{"formula": "3R-CuO2Rh", "case": "temperature: 100", "xc": "DFT (r2SCAN)", "c-axis lattice thermal conductivity at 100 K from the Boltzmann transport equation with r2SCAN [W/(m·K)]": 348.79}